1. tetragonal CuAl2 (I4/mcm), Ta randomly substituted for Al, 2.9 per 100 lattice sites, or 4% of the Al sites: LDA on PBEsol geometries density of states at the Fermi level 0.34 states/(eV atom)